Calculated properties

Cs2PbO2 in P-1
functional: r2SCAN+rVV10
incompressibility: 22 GPa

HfNi2Si2 in I4/mmm
functional: r²SCAN
density: 8.76 g/cc
signed distance to the hull of all other phases (positive above): -8 meV/atom
cohesive energy of the solid: 5.78 eV atom⁻¹
DOS at the Fermi level: 0.47 per eV per atom

Fe5Ir3 (112) in Cmmm
functional: r2SCAN+rVV10
workfunction: 4.60 eV

SnIrTe in P21/c
functional: r²SCAN
E_form: -0.39 eV atom⁻¹

YMoO3 in Pnma
functional: r2SCAN+U
frequency of the lowest-lying optical mode: 65 1/cm

BaFe(PO4)F2 in P21/c
functional: r2SCAN+U
density: 4.60 g/cc
signed distance to the hull of all other phases (positive above): -49 meV/atom

NiSnF4 in P-1
functional: Boltzmann equation in r2SCAN+U
remark: without scattering by spins
r2SCAN+U anisotropy ratio (max/min) of the lattice thermal conductivity at 300 K: 1.38
lattice thermal conductivity along the least conductive direction at 300 K (r2SCAN+U): 1.18 W m-1 K-1
r2SCAN+U BTE lattice thermal conductivity κ_lat at 300 K, averaged over x, y and z: 1.44 W m-1 K-1

Ag2Ga2TeS3 in C2
functional: HSE06
theoretical minimum direct energy gap: 1.91 eV

NbVO5 in Cc, (11-1) surface
functional: r²SCAN
γ_surf: 0.65 J m⁻²

NbV2C2 (01-15) in R-3m
functional: r²SCAN
workfunction: 4.14 eV

K2VTe3O12 in R-3m
functional: r²SCAN
density: 4.63 g/cc
signed distance to the hull of all other phases (positive above): 0 meV/atom
cohesive energy of the solid: 4.19 eV atom⁻¹

Ta6MoFe in I4/mmm
functional: r²SCAN
density: 15.29 g/cc
signed distance to the hull of all other phases (positive above): 37 meV/atom
cohesive energy of the solid: 7.31 eV atom⁻¹
DOS at the Fermi level: 0.69 per eV per atom

Y8CN3 in R-3m
functional: rev-vdW-DF2
net spin moment: 0.00 μB per atom

Al2SbP in I-42d
functional: r2SCAN+rVV10
lattice thermal conductivity along the a axis at 300 K from the Boltzmann transport equation with r2SCAN: 32.55 W m-1 K-1
phonon thermal conductivity along b at 300 K from r²SCAN Boltzmann transport calculations: 32.55 W m-1 K-1
lattice thermal conductivity κL in the c direction at 300 K from the phonon BTE with the r2SCAN functional: 30.18 W m-1 K-1
mean free path above which phonons carry half of the heat at 300 K (Boltzmann transport, r²SCAN): 539.5 nm
mean κ_lat at 300 K with no phonon–isotope scattering (r2SCAN phonon BTE): 32.14 W m-1 K-1
four-phonon (4ph) share of scattering among the phonons responsible for heat transport at 300 K from the Peierls–Boltzmann equation in r2SCAN: 7.7 %

MgAg5Au4 in P-1
functional: r²SCAN
root-mean-square Fermi speed ⟨v_F²⟩^(1/2): 11.96 10⁵ m/s
plasma energy along the a direction: 7.74 eV
plasma frequency along the b axis: 7.38 eV
plasma frequency along the c axis: 7.42 eV

CoScTe in F-43m
functional: r2SCAN+rVV10
density: 7.13 g/cc
signed distance to the hull of all other phases (positive above): 134 meV/atom
cohesive energy of the solid: 4.70 eV atom⁻¹

ZrCuSiAs-type LaZnAsO
functional: Boltzmann equation in r2SCAN
coherence fraction κC/(κP + κC) at 300 K from r2SCAN BTE calculations: 2.50 %
r2SCAN Boltzmann-transport lattice thermal conductivity anisotropy (highest/lowest direction) at 300 K: 2.40
κ_lat along the lowest-conductivity axis (T = 300 K, BTE, r²SCAN): 3.17 W m-1 K-1
mean relative phonon linewidth at 300 K (BTE, r2SCAN): 1.96 %
isotropic average of the lattice thermal conductivity at 300 K at the r2SCAN level: 6.1 W m-1 K-1

Th2N2S in P-3m1
functional: r2SCAN+rVV10
net spin moment: 0.00 μB per atom

ullmannite-type NiSbSe
functional: r²SCAN
second-largest principal plasma energy ħω_p as a fraction of the largest: 1
solar absorption efficiency of a flat surface: 46 %
visible light transmittance of a film 10 nm thick: 23 %
plasmonic quality factor −ε1/ε2 at 633 nm: 0.00
reflectance at 633 nm: 50 %
reflectance contrast between polarisations at 633 nm: 0 points

AgCu6VMo5O24 in P1
functional: r2SCAN+U with independent particles and r2SCAN+U's gap, where absorption reaches 1 per μm
threshold energy hν for an absorption coefficient of 1 per micron: 0.68 eV

Mg3CdTe4 in P-43m
functional: r²SCAN
ε∞: 5.49

ErNi4As2 (110) in P42/mnm, no spin
functional: r²SCAN
γ_surf: 1.55 J m⁻²

Mg2VO4 in I41/amd
functional: HSE06
HSE06 birefringence at 193 nm: 0.219
refractive index n at 193 nm from the HSE06 band structure: 2.33

Ruddlesden-Popper Sr2TiO4 in I4/mmm
functional: r2SCAN, harmonic
highest lattice vibrational frequency from the r2SCAN meta-GGA: 822 1/cm
DFT (r2SCAN) frequency of the lowest-lying period-doubling lattice mode (imaginary taken as negative): 71 1/cm
ratio of upper to lower edge energy of the lowest-energy phonon gap with the r2SCAN meta-GGA (taken as 1 if gapless): 1.01
harmonic vibrational heat capacity per unit volume at 298 K calculated with r2SCAN: 2.5 MJ/(m³·K)